Computed values

- strontium magnesium nitride (SrMg₂N₂) in P-3m1: r2SCAN, averaged at 300 K, over all directions mean hole mass 1.28 mₑ
- HfSi₆Te₈ in R-3, (0001) slab: r2SCAN+rVV10 surface energy 0.15 J/m2
- Er2Ge2O7 in Fd-3m: DD-RSH-CAM (remark: 4f levels left out) calculated band gap 6.77 eV
- CoIn4 in P4/mmm: r2SCAN largest atomic moment 1.35 μB, magnetisation 0.00 T, size of the spin polarisation at Fermi level 0.00 %, lead of parallel spins over the best other order -32 meV per magnetic atom